HSE06 on r2SCAN geometries predicts that a Ga atom (bonded to 4 O; 3.30 Å from the defect) at interstitial H (charge -1; as H on metal; nearest metals Ga at 1.6 Å, Ga at 2.3 Å, Ga at 2.4 Å, Ga at 2.9 Å and In at 3.2 Å) in amorphous indium-gallium oxide (1:5 In:Ga) (remark: such values missed their lab check; a learned potential made the glass; usually not the lowest form at this charge) has a gallium-71 quadrupolar coupling C_Q of 15.7 MHz.
r²SCAN predicts that a Ga atom (bonded to 4 O; 3.05 Å from the defect) at interstitial H (charge -1; as H on metal; nearest metals Ga at 1.6 Å, Ga at 2.3 Å, Ga at 3.0 Å, Ga at 3.1 Å and Ga at 3.2 Å) in Ga₂O₃ with an amorphous structure (remark: such values missed their lab check; a learned potential made the glass; usually not the lowest form at this charge) has a gallium-71 quadrupolar coupling C_Q of 20.8 MHz and a quadrupolar asymmetry parameter ηQ of 0.87.